O4TiV (Pmn2_1, orthorhombic)
functional: GGA-PBEsol
lattice constant a: 3.723 Å
lattice constant b: 5.894 Å
lattice constant c: 8.794 Å
density: 2.802 g/cm³
mean distance to the nearest neighbour: 1.798 Å
shortest distance from V to another atom: 1.707 Å